Computed values

crystal, case, theory, remark, position of the 0/-1 charge transition level relative to the valence-band maximum of 4H-SiC [eV]
Si-site C near the boundary between SiO2 and polar-face 4H-SiC, "at a depth of 3.2 Å in 4H-SiC, measured from interface 1 between its Si face (0001) and SiO2", TASK, one site in one model; the same calculation in HSE06 missed its lab check, 2.87